Computed values

delta′-niobium mononitride
functional: DFT-PBE
remark: doubtful: it includes the strain energy of another functional's geometry
formation enthalpy: -1.2 eV/atom
measured: NbN (phase not stated): formation enthalpy -237.7 kJ/mol (298 K)